First-principles data

AlZn3Ca4 (space group R-3m) by r²SCAN => mean Bader basin volume (Ca) 15.4 Å³, mean Bader basin volume (Zn) 33.1 Å³, mean Bader basin volume (Al) 37.5 Å³
PtNi2 (space group C2/m) by r²SCAN => mean Bader basin volume (Ni) 10.5 Å³, mean Bader basin volume (Pt) 16.1 Å³
Zr3Sc2MgN6 (space group C2/m) by r²SCAN => mean Bader basin volume (Mg) 4.9 Å³, mean Bader basin volume (Sc) 8.9 Å³, mean Bader basin volume (Zr) 10.9 Å³, mean Bader basin volume (N) 14.0 Å³
CoFeZrP2 (space group I-4m2) by r²SCAN => mean Bader basin volume (Zr) 13.2 Å³, mean Bader basin volume (Fe) 10.5 Å³, mean Bader basin volume (Co) 10.7 Å³, mean Bader basin volume (P) 14.8 Å³